First-principles data

amorphous GeO2 on monolayer MoSe2
functional: dielectric-dependent PBE0
remark: a learned potential made the glass; this method failed its lab check
calculated band gap of the dielectric: 6.645 eV